Computed values

β-Si3N4(0001) with a mixed termination of 6.0 NH2 nm⁻² and 6.0 NH nm⁻², etch step (*N)2SiF2 + PF3(g) → (*N)SiF3 + *N(PF2) (PF3 breaking the Si-N back bond; once the site has reacted with 1 HF; the site also has a dative bond to *NH2), 1.50 nm² cell by rev-vdW-DF2//r2SCAN+rVV10 (remark: not checked against measurements; other bonds change too) → reaction energy (from the separated reactants to the product) 0.97 eV, reaction energy (from the separated reactants to the product, at the best site found) 0.40 eV
Ge monovacancy near the interface between Al2O3 and Ge(001), 3.3 Å into the Ge from interface 1, the upper (001) face of Ge against Al2O3, at a site bonded to 4 Ge by r2SCAN (remark: one site in one model; includes a wider rearrangement of the stack; the defect moves or rebonds away from this site; its rebonding leaves an atom further out short of a bond; not converged with the cell's size; a charge may be bound only by the small cell; the same calculation in HSE06 missed its lab check) → effective correlation energy U (charge -1) 0.02 eV
α-cristobalite SiO2(101) with 4.9 single silanols per nm², band of the Hf-N stretch of NH bonded to Hf and N (mixed with the skeletal bend at NH bonded to Hf and N; one mode per cell) at the reacting site after the step O-HfCl3* + N2H4 → O-HfCl2(NHNH2)* + HCl (earlier: HfCl4 binds at O-H and loses Cl as HCl), 1.6 nm² cell by PBEsol (remark: not checked against measurements; another conformer than in r2SCAN+rVV10; the product may have lower forms; rough, from few k-points) → infrared intensity (per cell, summed over both in-plane directions) 42 km/mol
reaction Hf(N(CH3)2)(NH2)(Cp)* + H* → Hf(NH2)(Cp)* + HN(CH3)2* on Hf/N-terminated HfN(100) by optB88-vdW//rev-vdW-DF2 (remark: this method puts whole depositions too far uphill) → reaction energy (each species adsorbed separately) 1.03 eV
gas-phase abstraction Mo(PhEt)2 + CH3 → Mo(cyclo[C(CHCH3)CHCHCHCHCH])(PhEt) + CH4, PhEt: ethylbenzene by PW6B95-D3(BJ)//ωB97X-D3(BJ) (remark: the same calculation in ωB97M-V missed its lab check on activation energies) → activation enthalpy at 298 K (from separated reactants, doublet path) 31.0 kJ/mol
fifth transition state in the aqueous cleavage of the Ge-O bond of Ge(OH)3-OGe(OH)3 (a cluster model of GeO2) by oxalic acid, 3 further explicit waters, etchant at 1 mol/L, associative path; at this point: 2 H transfers by ωB97M-V/SMD//B3LYP-D4 → Ge-O Wiberg bond order (bond to the leaving group) 0.34, intrinsic atomic orbital charge on the central Ge 1.70 e, intrinsic atomic orbital charge on the leaving O -0.79 e
m-HfO2, Ba incorporated on the Hf sublattice, charge -1, spin 1/2, about C1 symmetry, nucleus: Hf with 7 O at 2.02 to 2.32 Å, 2.12 Å from the atom with the most spin by PBEsol on HSE06 geometries (remark: this charge is never the stable one; the isotropic part lacks core polarization) → isotropic ¹⁷⁷Hf hyperfine coupling a -6.23 MHz, axial ¹⁷⁷Hf hyperfine coupling b (A∥ = a + 2b) 1.56 MHz
wurtzite AlN (P63mc), Si on Al's site next to a vacancy of N, net spin 0 μB at charge +2 and 1 μB at charge +1 by HSE06 (remark: the pair isn't bound at some charges; such barriers missed their lab check, and real ones can be far lower) → Marcus capture barrier (electron capture at charge +2) 0.64 eV, classical capture barrier from the configuration-coordinate curves (hole capture at charge +1) 1.87 eV, Marcus capture barrier (hole capture at charge +1) 1.36 eV
4H-SiC, vanadium incorporated on the Si sublattice complexed with S incorporated on the C sublattice, 4H polytype, charge +2, spin 1/2, on the quasi-cubic site of C and the quasi-cubic site of Si, about Cs symmetry, nucleus: C with 3 Si at 1.87 to 1.92 Å and 1 V at 1.88 Å, 1.88 Å from the atom with the most spin by HSE06 → isotropic ¹³C hyperfine coupling a -18.5 MHz, axial ¹³C hyperfine coupling b (A∥ = a + 2b) -2.49 MHz, net spin on the atom (in its Voronoi cell) -0.053 electrons, net s spin on the atom (in its PAW sphere) -0.004 electrons, net p spin on the atom (in its PAW sphere) -0.036 electrons
aqueous-phase [Ce(C2H6O7P2)(H2O)6]+, capped square antiprismatic, doublet, ligand bound by 1 alcohol OH and 2 phosphoryl O, protonated at coordinated alcohol O and phosphoryl O ×2; ligand, in any protonation state: 1-hydroxyethane-1,1-diphosphonate by B3LYP-D4/C-PCM with no outer waters → O-H bond length of the most positive H 0.973 Å, zero-point energy 655.9 kJ/mol, coordination number of Ce 9
amorphous gallium-zinc oxide (2:1 Ga:Zn), Ga atom (bonded to 4 O at 1.83 to 1.87 Å) (the highest in coupling of 3 such), defect-free, quenched sample 4 by r2SCAN with semicore states (remark: such values missed their lab check; a learned potential made the glass) → quadrupole coupling C_Q of ⁷¹Ga 15.9 MHz
α-GaN, Zn incorporated on the Ga sublattice complexed with Be incorporated on the Ga sublattice, net spin 0 μB at charge 0 and 1 μB at charge -1 by DD-r2SCAN (remark: one charge is never the lowest (negative U)) → mass-weighted displacement ΔQ between the charge states (0/-1) 5.24 amu^½ Å, largest displacement of an atom between the charge states (0/-1) 0.71 Å
HCO adsorbed on C6H6-precovered Mo(321) with 1.2 C6H6 per nm², 1.67 nm² cell by rev-vdW-DF2 → shortest bond from adsorbate C to surface Mo 2.12 Å, shortest bond from adsorbate O to surface Mo 2.09 Å, C-H bond length within the adsorbate 1.10 Å, C-O bond length within the adsorbate 1.44 Å
gas-phase dissociative electron attachment e⁻ + CoCp(py) → Co(py)⁻ + Cp, py: pyridine by PBE0-D3(BJ)//ωB97X-D3(BJ) (remark: not checked against measurements; the double hybrid and the other functionals disagree; a ground state's spin is unsure) → thermochemical threshold energy at 0 K 2.82 eV
amorphous indium-gallium oxide (2:1 In:Ga), O atom (bonded to 4 In; 3.71 Å from the defect) at interstitial H (charge +1; as a hydroxyl; nearest metals In at 2.3 Å, Ga at 2.4 Å, Ga at 2.7 Å, In at 3.0 Å and In at 3.2 Å) by r2SCAN (remark: not checked against measurements; a learned potential made the glass; without the cell's charged background, about 0.2 eV higher per unit of positive charge; with the core hole its sign may differ) → initial-state O 1s binding-energy shift (relative to its element's mean in the defect-free film) 0.43 eV, initial-state O 1s binding-energy shift (relative to the same atom without the defect) 0.07 eV
Al,Mo-codoped polar orthorhombic HfO2 (Pca2₁) with 6.25% Al and 3.12% Mo on the cation sites, stress-free, one quasi-random Hf29Al2MoO64 cell, uniform polarization reversal with the polar and spacer layers swapping roles by LDA (remark: the same calculation in r2SCAN+rVV10 missed its lab check; real films switch at far lower fields) → intrinsic coercive field from the path's steepest slope (forward) 15.1 MV/cm, intrinsic coercive field from the path's steepest slope (backward) 13.6 MV/cm
one Ar atom on free-standing monolayer 1H-MoS2 with two S vacancies, one in each face and as close as they can be, in its physisorption well by HSE06-D3(BJ) on r2SCAN+rVV10 geometries → theoretical gap between the filled and empty levels at Γ (in a periodic sheet of 79 atoms) 1.69 eV
adsorbate-free W(110), surface W atom (bonded to 10 W, and to C of the adsorbate; level with the adsorbate-free surface's top heavy atom; one of 2 alike) beside the adsorbed product of the step Me* → CH2* + H* (earlier: Me is adsorbed alone), coverage 0.88 per nm² by RPBE ΔSCF on r2SCAN+rVV10 geometries (remark: its lab check passed, but had no case like this; the product may have lower forms) → core-level W 4f7/2 binding energy (from the Fermi level, calibrated to one measured line) 31.24 eV, core-level W 4f7/2 binding-energy shift (relative to the substrate's own line) -0.15 eV
the gas-phase ion-pair formation e⁻ + Co(NH2)(cod) → Co(cod)⁺ + NH2⁻ + e⁻, cod: 1,5-cyclooctadiene by PBE0-D3(BJ)//ωB97X-D3(BJ) (remark: not checked against measurements) → thermochemical threshold energy at 0 K 7.92 eV
C (Fd-3m), substitutional S complexed with substitutional B, charge 0, spin 1/2, about Cs symmetry by DD-PBE0 on HSE06 geometries → net spin on all the B atoms 0.01 electrons, net spin on all the C atoms 0.66 electrons, net spin on all the S atoms 0.34 electrons
gas-phase dissociative ionization e⁻ + Se(NHMe)(NEtMe) → Se(NHMe) + NEtMe⁺ (rearranged) + 2 e⁻ by r2SCAN-D4//ωB97X-D3(BJ) (remark: not checked against measurements) → thermochemical threshold energy at 0 K 6.96 eV
a Si dangling bond (backed by two Si and one O) near the interface of HfO2 on Si(001), 0.4 Å into the Si from interface 1, the upper (001) face of Si against HfO2, total charge 0, reaction: Si-H + NH3 → Si-NH2 + H2 by HSE06 + transition-state theory with a kT/h prefactor (remark: one path at one site in one model; the products have a lower arrangement; not checked against measurements) → log10 of the zero-point-corrected reverse rate per second (at 125 °C) -6.8, log10 of the zero-point-corrected reverse rate per second (at 400 °C) 1.5
amorphous indium-zinc oxide (1:1 In:Zn), O atom (bonded to 3 In at 2.02 to 2.32 Å), defect-free, quenched sample 5 by r2SCAN with semicore states (remark: such values missed their lab check; a learned potential made the glass) → quadrupole coupling C_Q of ¹⁷O 5.99 MHz
GaSb (F-43m), in tension along [100], other stresses relaxed by r2SCAN → strain energy (at 15% tensile strain) 128.9 meV/atom, strain energy (at 17.5% tensile strain) 172.6 meV/atom, strain energy (at 20% tensile strain) 220.6 meV/atom, strain energy (at 22.5% tensile strain) 271.7 meV/atom, strain energy (at 25% tensile strain) 324.9 meV/atom, strain energy (at 27.5% tensile strain) 379.6 meV/atom
gaseous B(CH2Ph)Cl2, name: (benzyl)dichloroborane by G0W0@ωB97X-D3(BJ)//ωB97X-D3(BJ) (remark: not checked against measurements) → binding energy of occupied level 17 (counted from the highest, with levels of like energy grouped) 22.2 eV, binding energy of occupied level 18 (counted from the highest, with levels of like energy grouped) 23.6 eV, binding energy of occupied level 19 (counted from the highest, with levels of like energy grouped) 24.4 eV, binding energy of occupied level 20 (counted from the highest, with levels of like energy grouped) 25.3 eV, binding energy of occupied level 21 (counted from the highest, with levels of like energy grouped) 26.3 eV, binding energy of occupied level 22 (counted from the highest, with levels of like energy grouped) 26.6 eV
Ir(111) slab with a p(2×2) array of O adatoms in threefold fcc positions (¼ monolayer), surface O atom (bonded to Ir, and to Ti of the adsorbate; 0.8 Å above the adsorbate-free surface's top heavy atom) beside intact adsorbed TiBr4, coverage 0.98 per nm² by RPBE ΔSCF on r2SCAN+rVV10 geometries (remark: its lab check passed, but had no case like this; at best metastable, as a reacted form is lower; a bond of the surface opens) → core-level O 1s binding energy (from the Fermi level, calibrated to one measured line) 529.78 eV
gas-phase proton-transfer reaction In(OH)2Cl + H2O → In(OH)3 + HCl by ωB97X-D3(BJ) → In-Cl distance (reacting bond in the first reactant) 2.31 Å, In-Cl Mayer bond order (reacting bond in the first reactant) 1.00, Hirshfeld charge on the In in the first reactant 0.78 e, H-O distance (reacting bond in the second reactant) 0.96 Å, H-O Mayer bond order (reacting bond in the second reactant) 1.00
gaseous B(O)Me, name: methyloxoboron by G0W0@ωB97X-D3(BJ)//ωB97X-D3(BJ) (remark: not checked against measurements) → binding energy of occupied level 5 (counted from the highest, with levels of like energy grouped) 24.2 eV, binding energy of occupied level 6 (counted from the highest, with levels of like energy grouped) 29.9 eV
Al2Cu (I4/mcm), Pt diffusing by the vacancy mechanism, starting from Pt on Al's site and a vacancy of Al, whose lowest pair has Pt moved to Cu's site by r2SCAN (remark: not checked against measurements; activation energies built on it missed their lab check) → migration barrier (along [001]) 0.97 eV, upper bound on the migration barrier (in all three dimensions) 1.01 eV, top of the highest hop in which the guest moves (above the lowest guest-vacancy pair) 0.97 eV
bare Ti(0001) substrate, ordered monolayer of the phosphonic acid C4H11O3P (R-PO(OH)2 → RPO3H* + ½ H2, R = butyl), 3.37 molecules per nm², 1 per cell by rev-vdW-DF2 (remark: not checked against measurements; r2SCAN+rVV10's magnetism here may be an artefact) → work function of the uncoated surface 4.60 eV
rock-salt MgO, Sc incorporated on the Mg sublattice complexed with B incorporated on the Mg sublattice, charge -1, spin 1/2, about Cs symmetry, nucleus: O with 5 Mg at 1.96 to 2.06 Å, 2.73 Å from the atom with the most spin, mean of 2 alike by HSE06 → isotropic ¹⁷O hyperfine coupling a -38.7 MHz, axial ¹⁷O hyperfine coupling b (A∥ = a + 2b) -4.55 MHz, quadrupole coupling eQVzz/h of ¹⁷O 1.53 MHz, field-gradient asymmetry η 0.03, net spin on the atom (in its Voronoi cell) 0.038 electrons, net s spin on the atom (in its PAW sphere) 0.004 electrons
Zn2SnO4 (P4122) with 3.12% of the Zn atoms replaced by Ce (7.7×10²⁰ cm⁻³), periodic array of neutral dopants, site beside 4 O, at the undoped r2SCAN lattice, no spin-orbit coupling by LAK on r2SCAN geometries (remark: the same calculation in HSE06 missed its lab check; the relaxation didn't fully converge) → optical effective mass along c (undoped host with as many electrons in rigid bands) 0.403 m_e, optical effective mass perpendicular to c (undoped host with as many electrons in rigid bands) 0.398 m_e